Compound & Space group & Case & Functional & Remark & Photon energy at which absorption reaches 1 per μm [eV] \\
\hline
Ni$_{7}$O$_{8}$ & No. 225 & gap: own, wavelength: 589, thickness: 500 & r2SCAN+U with independent particles and r2SCAN+U's gap, where absorption reaches 1 per μm & by direct transitions alone, 0.47 eV above the indirect gap & 1.91 \\
MoAsO$_{4}$ & No. 14 & gap: HSE06, wavelength: 490, thickness: 500 & r2SCAN+U with independent particles and HSE06's gap, where absorption reaches 1 per μm & by direct transitions alone, 0.30 eV above the indirect gap & 2.29 \\
NbSnO$_{3}$F & No. 14 & gap: HSE06, wavelength: 589, thickness: 500 & r2SCAN with independent particles and HSE06's gap, where absorption reaches 1 per μm & by direct transitions alone, 0.19 eV above the indirect gap & 3.03 \\